Computed values

cesium scandium sulfide CsSc20S22 (space group No. 25); r2SCAN+rVV10; net magnetic moment μ: 0.0 μB per atom
potassium barium iron sulfide KBaFeS4 (space group No. 62); r2SCAN+rVV10; net magnetic moment μ: 0.4 μB per atom
delafossite AgNiO2 (space group No. 166); r2SCAN (remark: the magnetic order is undecided); net magnetic moment μ: 0.2 μB per atom
KBa2Y(CN2)4 (space group No. 89); r2SCAN; net magnetic moment μ: 0.0 μB per atom
strontium neodymium gallium oxide SrNdGaO4 (space group No. 62); r2SCAN (remark: 4f moments left out); net magnetic moment μ: 0.0 μB per atom
spinel MnCr2S4 (space group No. 227); r2SCAN; net magnetic moment μ: 0.9 μB per atom; vs experiment: saturation moment per atom 0.171 μB (spinel, canted Yafet-Kittel spin structure)
praseodymium indium arsenide Pr13In4As10 (space group No. 71); r2SCAN+rVV10 (remark: 4f moments left out); net magnetic moment μ: 0.0 μB per atom
Ta2WC3 (space group P63/mmc); r2SCAN; net magnetic moment μ: 0.0 μB per atom
barium lanthanum oxide Ba3La4O9 (space group No. 146); HSE06; net magnetic moment μ: 0.0 μB per atom
Y3Ru2In (space group Cmcm); rev-vdW-DF2; net magnetic moment μ: 0.0 μB per atom
NaTa6Ni30Cu6Te6 (space group No. 65); r2SCAN+rVV10; net magnetic moment μ: 0.0 μB per atom
barium strontium tungsten oxide Ba2SrWO6 (space group No. 12); r2SCAN; net magnetic moment μ: 0.0 μB per atom